Simulation summary

HSE06 on r2SCAN geometries run on melt-quenched amorphous InGaZnO4 (quench rate 3 K/ps), O atom (bonded to 1 In, 1 Ga and 1 Zn; 2.82 Å from the defect) at an O vacancy holding one H (charge +1; as H on metal; the missing O was bonded to 3 In; nearest metals In at 2.1 Å, In at 2.1 Å, In at 2.2 Å, Zn at 2.9 Å and Ga at 3.4 Å) (remark: such values missed their lab check; a learned potential made the glass) finished: ¹⁷O NMR quadrupolar coupling parameter C_Q = 5.52 MHz